r2SCAN on HSE06 geometries run on hexagonal lanthanum(III) oxide, Y–vacancy complex (Y(La)–V(O)), charge +1, spin 1/2, on the O site with 6 La at a mean 2.73 Å, about Cs symmetry, nucleus: La with 7 O at 2.35 to 2.75 Å, 3.82 Å from the atom with the most spin (remark: the isotropic part lacks core polarization) finished: A_iso(¹³⁹La) = 10.9 MHz, anisotropic ¹³⁹La hyperfine coupling constant b (A∥ = a + 2b) = 0.17 MHz